Within PBEsol, the band of the bend of CH bonded to two C and Ru (mixed with the C-C stretch of CH bonded to two C and Ru; the highest in wavenumber of 5 such; 2 modes per cell) at the reacting site before the step O-Ru(C5H5)* + HCOOH → O-Ru(O2CH)* + CpH (earlier: RuCp2 binds at O-H and loses Cp as CpH) on α-cristobalite SiO2(101) surface with 4.9 single silanol groups per nm² (cell covering 1.6 square nanometres) (remark: such values missed their lab check in r2SCAN+rVV10) is found to have an intensity-weighted band center in the harmonic approximation of 1378 1/cm.